DFT results

CoInSn (space group P4/mbm) was studied in HSE06, where its D(E) averaged from about 0.4 eV below to about 0.4 eV above E_F equals 0.409 states/eV per atom. Within BLYP, Al3AuNi4 (space group P4/mmm) is found to have a D(E) averaged from about 0.4 eV below to about 0.4 eV above E_F of 0.471 states/eV per atom. Al2TaTi4C3 (space group R3m) was studied in GGA-PBEsol, where its D(E) averaged from about 0.4 eV below to about 0.4 eV above E_F equals 0.343 states/eV per atom. Within HSEsol, Cl substituting for C in tetragonal YC2 (space group I4/mmm) (1 in 16) is found to have a D(E) averaged from about 0.4 eV below to about 0.4 eV above E_F of 0.201 states/eV per atom. Within optB88-vdW, an indium atom occupying a magnesium lattice site (In_Mg) (site 2 of 2) in Rh4FeZrMg2 (space group P4/mmm) (1 in 8) is found to have a D(E) averaged from about 0.4 eV below to about 0.4 eV above E_F of 0.483 states/eV per atom, a spin polarisation in the vicinity of the Fermi level of -39.42 %, a M_tot per cell of 17.16 μB and a maximum site-projected spin moment of 3.180 μB. Co substituting for Ni in Zr2NiGe2 (space group C2/m) (1 in 6) was studied in optPBE-vdW, where its D(E) averaged from about 0.4 eV below to about 0.4 eV above E_F equals 0.544 states/eV per atom. Within LAK, ZnPd4YMg2 (space group R-3m) is found to have a D(E) averaged from about 0.4 eV below to about 0.4 eV above E_F of 0.404 states/eV per atom. Within r2SCAN+D3(BJ), a neutral missing platinum atom (v_Pt) (next to 7 Cu, 2 Ge and 3 Pt) in Cu5Pt4Ge (space group P-1) (30-atom cell) is found to have a D(E) averaged from about 0.4 eV below to about 0.4 eV above E_F of 0.319 states/eV per atom. A neutral missing zirconium atom (v_Zr) in Ga2InZr2 (space group P4/mbm) (30-atom cell) was studied in r2SCAN+SOC, where its D(E) averaged from about 0.4 eV below to about 0.4 eV above E_F equals 0.409 states/eV per atom. Zr10Si7 (space group P-31m) was studied in HSE06, where its D(E) averaged from about 0.4 eV below to about 0.4 eV above E_F equals 0.445 states/eV per atom. Within r2SCAN-L, C15 Co2Nb is found to have a D(E) averaged from about 0.4 eV below to about 0.4 eV above E_F of 1.534 states/eV per atom. Within r²SCAN, substitutional silicon (Si_Rh) in Rh (1 in 27) is found to have a D(E) averaged from about 0.4 eV below to about 0.4 eV above E_F of 1.266 states/eV per atom. Within r²SCAN, Rh5V3 (space group Amm2) is found to have a D(E) averaged from about 0.4 eV below to about 0.4 eV above E_F of 0.971 states/eV per atom. A sodium atom occupying a germanium lattice site (Na_Ge) (site 1 of 2) in Pt2Ge (space group P31m) (1 in 9) was studied in r²SCAN, where its D(E) averaged from about 0.4 eV below to about 0.4 eV above E_F equals 0.374 states/eV per atom. Within HSE06, Hg2Rh (space group P4/mmm) is found to have a D(E) averaged from about 0.4 eV below to about 0.4 eV above E_F of 0.286 states/eV per atom. An aluminum atom occupying a silicon lattice site (Al_Si) in anticotunnite Mg2Si (1 in 16) was studied in r2SCAN+SOC, where its D(E) averaged from about 0.4 eV below to about 0.4 eV above E_F equals 0.210 states/eV per atom. A neutral missing cobalt atom (v_Co) (next to 1 Pd and 6 Te) in NiPdCo2Te6 (space group R3) (30-atom cell) was studied in GGA-PBEsol, where its D(E) averaged from about 0.4 eV below to about 0.4 eV above E_F equals 0.658 states/eV per atom. Within LDA, Rh4MgSe8 (space group F-43m) is found to have a D(E) averaged from about 0.4 eV below to about 0.4 eV above E_F of 0.638 states/eV per atom. A neutral P vacancy (site 2 of 2) in GaAl6P3As4 (space group P-1) (28-atom cell) was studied in HSE06, where its D(E) averaged from about 0.4 eV below to about 0.4 eV above E_F equals 0.155 states/eV per atom. Hf3S (space group I-4) was studied in optPBE-vdW, where its D(E) averaged from about 0.4 eV below to about 0.4 eV above E_F equals 0.697 states/eV per atom. A neutral missing niobium atom (v_Nb) (site 1 of 2) in Ir2Nb5Ta (space group P-4m2) (32-atom cell) was studied in GGA-PBEsol, where its D(E) averaged from about 0.4 eV below to about 0.4 eV above E_F equals 0.759 states/eV per atom. A neutral C interstitial in Ti3Pd5 (space group Ibam) (32-atom cell) was studied in r2SCAN+D3(BJ)-ATM, where its D(E) averaged from about 0.4 eV below to about 0.4 eV above E_F equals 0.680 states/eV per atom. In2Au2Ag2Ba3 (space group Cm) was studied in GGA-PBEsol, where its D(E) averaged from about 0.4 eV below to about 0.4 eV above E_F equals 0.650 states/eV per atom and its mixing energy relative to Ba3Au4In2 and Ba3Ag4In2 in the C2/m structure equals -3.900 meV atom⁻¹. Within r²SCAN, a neutral Rh-on-Ga antisite in Li2RhGa (space group F-43m) (32-atom cell) is found to have a D(E) averaged from about 0.4 eV below to about 0.4 eV above E_F of 0.392 states/eV per atom. A neutral arsenic self-interstitial (As_i) in CuPtSrAs2 (space group P4/nmm) (30-atom cell) was studied in HSE06, where its D(E) averaged from about 0.4 eV below to about 0.4 eV above E_F equals 0.232 states/eV per atom. Within GGA-PBEsol, a niobium atom occupying a zirconium lattice site (Nb_Zr) in TaZr3Y3N8 (space group R-3m) (1 in 12) is found to have a D(E) averaged from about 0.4 eV below to about 0.4 eV above E_F of 0.172 states/eV per atom. A neutral missing aluminum atom (v_Al) in Al2AuNb (space group P4/mmm) (32-atom cell) was studied in r2SCAN+SOC, where its D(E) averaged from about 0.4 eV below to about 0.4 eV above E_F equals 0.395 states/eV per atom. Ti6Co7Al16 (space group Fm-3m) was studied in HSE06, where its D(E) averaged from about 0.4 eV below to about 0.4 eV above E_F equals 0.518 states/eV per atom. A neutral Se vacancy (next to 6 Sc) in CaSc4Se5 (space group C2/m) (30-atom cell) was studied in LDA, where its D(E) averaged from about 0.4 eV below to about 0.4 eV above E_F equals 0.556 states/eV per atom. A neutral missing strontium atom (v_Sr) in Ag4PdSr (space group F-43m) (24-atom cell) was studied in GGA-PBEsol, where its D(E) averaged from about 0.4 eV below to about 0.4 eV above E_F equals 0.290 states/eV per atom. Within GGA-PBEsol, a neutral yttrium-on-magnesium antisite defect (Y_Mg) in Sn2YMg (space group I-42m) (32-atom cell) is found to have a D(E) averaged from about 0.4 eV below to about 0.4 eV above E_F of 0.321 states/eV per atom. Within HLE17, a neutral platinum-on-indium antisite defect (Pt_In) (3-fold site) in In5PtBa (space group P4/mmm) (28-atom cell) is found to have a D(E) averaged from about 0.4 eV below to about 0.4 eV above E_F of 0.445 states/eV per atom.